Calculated properties

zinc blende BN, pair made of a C-for-N substitution and a C-for-N substitution (C_N–C_N), charge -1, spin 1/2, about C2v symmetry, nucleus: B with 2 N at 1.55 Å and 2 C at 1.62 Å, 1.62 Å from the atom with the most spin / DD-PBE0 on HSE06 geometries / isotropic hyperfine parameter a for ¹¹B -21.6 MHz / axial part b of the boron-11 hyperfine tensor (where A∥ = a + 2b) 15.8 MHz / CQ(¹¹B) -0.69 MHz / net spin within the atom's Voronoi cell 0.128 electrons